Calculations on KNbO3 perovskite ((111)-oriented film, 0% biaxial strain, Cm, a_pc ≤ b_pc ≤ c_pc) with r2SCAN+rVV10 (remark: not checked against measurements; functionals give different space groups) yield a mean polar displacement of Nb along a of 0.096 Å, a mean polar displacement of Nb along b of 0.111 Å and a mean polar displacement of Nb along c of 0.110 Å.